Simulation summary

Calculations on Ge on Pb's site in rock-salt PbSe (Fm-3m) with DD-RSH-CAM yield a distance from the Ge atom to its nearest neighbour, Se (charge 0) of 2.62 Å and a displacement of the Ge atom from the lattice site (charge 0) of 0.31 Å.